Computed values

- electron-impact ion-pair formation from gas-phase AlCl(NiPr2) giving Al(NiPr2)⁺ and Cl⁻: PBE0-D3(BJ)//ωB97X-D3(BJ) (remark: not checked against measurements) Eth (thermochemical, 0 K) 7.14 eV
- the gas-phase ion-pair formation e⁻ + SiMe2(nPr) → SiMe2⁻ + nPr⁺ (rearranged) + e⁻: CCSD(T)//ωB97X-D3(BJ) (remark: not checked against measurements) Eth (thermochemical, 0 K) 9.34 eV
- gas-phase ion-pair formation e⁻ + WCl5(OiPr) → WCl4(OiPr)⁺ + Cl⁻ + e⁻: PBE0-D3(BJ)//ωB97X-D3(BJ) (remark: not checked against measurements) Eth (thermochemical, 0 K) 6.61 eV
- electron-impact cracking of WCl2(OH) gas to WCl(OH)⁺ + Cl + 2e⁻: PBE0-D3(BJ)//ωB97X-D3(BJ) (remark: not checked against measurements) Eth (thermochemical, 0 K) 11.81 eV
- electron-impact cracking of ReF4 gas to ReF3⁺ + F + 2e⁻: PBE0-D3(BJ)//ωB97X-D3(BJ) (remark: not checked against measurements) Eth (thermochemical, 0 K) 13.48 eV
- gas-phase dissociative ionization e⁻ + MeCH=NH → HCNH + CH3⁺ + 2 e⁻, parent molecule: ethanimine: PBE0-D3(BJ)//ωB97X-D3(BJ) Eth (thermochemical, 0 K) 13.76 eV
- electron-impact ion-pair formation from gas-phase TaH2F2 giving TaH2F⁺ and F⁻: PBE0-D3(BJ)//ωB97X-D3(BJ) (remark: not checked against measurements) Eth (thermochemical, 0 K) 11.23 eV
- electron-impact ion-pair formation from gas-phase WCl3Br giving WCl2Br⁺ and Cl⁻: B2GP-PLYP-D3(BJ)//ωB97X-D3(BJ) (remark: not checked against measurements; a ground state's spin is unsure) Eth (thermochemical, 0 K) 8.45 eV
- the gas-phase dissociative electron attachment e⁻ + HfEt(NMe2) → HfEt⁻ + NMe2: PBE0-D3(BJ)//ωB97X-D3(BJ) (remark: not checked against measurements; the spin-orbit correction may lower a closed shell slightly too much) Eth (thermochemical, 0 K) 3.71 eV
- NiCl⁻ formation by electron attachment to gas-phase NiFCl with loss of a neutral fluorine atom: ωB97M-V//ωB97X-D3(BJ) (remark: not checked against measurements; a ground state's spin is unsure) Eth (thermochemical, 0 K) 3.27 eV
- gas-phase dissociative electron attachment e⁻ + SiMe(OMe)3 → Si(OMe)3 + CH3⁻: PBE0-D3(BJ)//ωB97X-D3(BJ) (remark: not checked against measurements) Eth (thermochemical, 0 K) 4.07 eV
- gas-phase dissociative electron attachment e⁻ + Al(NMe2) → Al⁻ + NMe2: CCSD(T)//ωB97X-D3(BJ) (remark: not checked against measurements) Eth (thermochemical, 0 K) 3.37 eV
- the gas-phase dissociative electron attachment e⁻ + ZnCl(OEt) → ZnCl⁻ + OEt: PBE0-D3(BJ)//ωB97X-D3(BJ) (remark: not checked against measurements; a structure keeps a stray imaginary mode) Eth (thermochemical, 0 K) 1.22 eV
- the gas-phase ion-pair formation e⁻ + InH2(OSiMe3) → InH2⁺ + OSiMe3⁻ + e⁻: CCSD(T)//ωB97X-D3(BJ) (remark: not checked against measurements) Eth (thermochemical, 0 K) 7.90 eV
- the gas-phase dissociative electron attachment e⁻ + W(CO)4(NH3) → W(CO)3(NH3)⁻ + CO: PBE0-D3(BJ)//ωB97X-D3(BJ) (remark: not checked against measurements) Eth (thermochemical, 0 K) 0.91 eV
- gas-phase dissociative ionization e⁻ + Sc(OMe)2 → Sc(OMe)⁺ + OCH3 + 2 e⁻: PBE0-D3(BJ)//ωB97X-D3(BJ) (remark: not checked against measurements) Eth (thermochemical, 0 K) 10.62 eV
- GeCl2(OCH2CF3)⁻ formation by electron attachment to gas-phase GeCl3(OCH2CF3) with loss of a neutral chlorine atom: r2SCAN-D4//ωB97X-D3(BJ) (remark: not checked against measurements) Eth (thermochemical, 0 K) -0.06 eV
- gas-phase dissociative electron attachment e⁻ + Bi(NMe2) → Bi⁻ + NMe2: B2GP-PLYP-D3(BJ)//ωB97X-D3(BJ) (remark: not checked against measurements; a ground state's spin is unsure) Eth (thermochemical, 0 K) 0.57 eV
- PdO⁻ formation by electron attachment to gas-phase PdO2 with loss of a neutral oxygen atom: B2GP-PLYP-D3(BJ)//ωB97X-D3(BJ) (remark: not checked against measurements; a ground state's spin is unsure; spin-contaminated) Eth (thermochemical, 0 K) 1.00 eV
- gas-phase dipolar dissociation e⁻ + BeS → Be⁺ + S⁻ + e⁻: r2SCAN-D4//ωB97X-D3(BJ) (remark: not checked against measurements) Eth (thermochemical, 0 K) 10.25 eV
- electron-induced dipolar dissociation of gaseous CoCl(OH) into CoCl⁺ and OH⁻: r2SCAN-D4//ωB97X-D3(BJ) (remark: not checked against measurements) Eth (thermochemical, 0 K) 11.26 eV
- gas-phase dissociative ionization e⁻ + AlMe2(NHMe) → AlMe2⁺ + NHMe + 2 e⁻: ωB97M-V//ωB97X-D3(BJ) (remark: not checked against measurements) Eth (thermochemical, 0 K) 10.42 eV
- the gas-phase dissociative electron attachment e⁻ + FeF(CO)4 → Fe(CO)4⁻ + F: ωB97M-V//ωB97X-D3(BJ) (remark: not checked against measurements; far from the other functionals) Eth (thermochemical, 0 K) 2.04 eV
- gas-phase dissociative ionization e⁻ + MoCl(PMe3)2 → MoCl(PMe3) + PMe3⁺ + 2 e⁻: PBE0-D3(BJ)//ωB97X-D3(BJ) (remark: not checked against measurements) Eth (thermochemical, 0 K) 8.57 eV